- near-interface V_O for SiO2 on polar 4H-SiC faces, model 4, 5.1 Å into the amorphous SiO2 from interface 1, the Si face, (0001), of 4H-SiC against SiO2, total charge 0, reaction: Si-Si + a free H atom → Si• + H-Si, or a bridge of H: RPBE (remark: one path at one site in one model; may include a change elsewhere in the stack; not checked against measurements) ETS vs. neutral site + free H atom 0.25 eV, final-state energy relative to the neutral site and a free H atom -2.01 eV
- regular Si-O bond in the near-interface region of SiO2 on the (1-100) surface of GaN, 1.3 Å into the amorphous SiO2 from interface 1, total charge 0, reaction: among the atoms of Si-O + a free H atom, a step that forms O-H: HISS (remark: one path at one site in one model; a more direct path may be much lower; not checked against measurements) ETS vs. neutral site + free H atom 1.52 eV